Calculated properties

PBEsol gives Zn substituting for Hg in zinc-blende HgSe (F-43m) (1 in 16) a calculated HOMO-LUMO energy gap ΔEHL of 0.000 eV. PBEsol predicts that the RhBi4 (110) surface (P4/nbm, No. 125) (6.6 Å thick layer) (remark: doubtful) has an electron work function of 4.02 eV. LDA predicts that the Ti6Sn2O (111) surface (Fm-3m, No. 225) (9.5 Å thick layer) has a D(E) averaged from about 0.2 eV below to about 0.2 eV above EF of 1.426 states/eV per atom. r2SCAN predicts that Ta2MoCo (P4/mmm, No. 123) has a D(E) averaged from about 0.2 eV below to about 0.2 eV above EF of 0.754 states/eV per atom and an avg. Fermi velocity vF of 3.545 10⁵ m/s.